First-principles data

tetragonal Zn2AsI (211) [I-42d, no. 122] / r2SCAN+rVV10 / surface energy σ 0.55 J m-2
P6322 Ni3N(11-21) on P41212 TeO2(100) / r2SCAN+rVV10 / shortest nearest-neighbor distance across the interface 1.90 Å / potential step due to the interface dipole 1.01 eV
Ta(110) (Im-3m)/LaGaO3(100) (Pnma) junction / r2SCAN+rVV10 (remark: this method failed a lab check: work of separation) / separation work 2.86 J m-2
Fm-3m TbAs(100) on P-6m2 WC(10-10) / r2SCAN+rVV10 / separation work 2.06 J m-2 / shortest nearest-neighbor distance across the interface 2.04 Å / work function difference (film minus the substrate) -1.50 eV
film of SrZrO3(010) (Pnma) on GeTe(100) (Fm-3m) / r2SCAN+rVV10 with HSE06 band edges / valence band offset ΔE_v (positive if lower in the substrate) -3.64 eV / conduction band offset ΔE_c (positive if lower in the substrate) 1.38 eV
YPt2(110) (Fd-3m)/Ba2PbO4(110) (I4/mmm) junction / r2SCAN+rVV10 (remark: this method failed a lab check: work of separation) / separation work 2.94 J m-2
Au(111) (Fm-3m) on an In4Te3(010) (Pnnm) substrate / r2SCAN+rVV10 with HSE06 band edges (remark: this method failed a lab check: a barrier's change between two metals on one substrate) / E_c − E_F at the interface 0.196 eV / E_F − E_v at the interface 0.271 eV
TaAs2(20-1) (C2/m)/CrB(111) (Cmcm) junction / r2SCAN+rVV10 / separation work 2.44 J m-2 / shortest nearest-neighbor distance across the interface 2.18 Å / work function difference (film minus the substrate) 0.327 eV